{"formula": "[Ru(H₂PO₄)(H₂O)₅]+ in aqueous media", "case": "octahedral, singlet, ligand bound by 1 phosphoryl O, protonated at phosphoryl O ×2; ligand, in any protonation state: phosphate", "xc": "ωB97M-V/SMD//B3LYP-D4 with no outer waters", "Wiberg bond order from Ru to the ligand's phosphoryl O": 0.32, "smallest WBI between Ru and a coordinated water molecule": 0.28, "WBI_max(Ru–OH₂)": 0.30}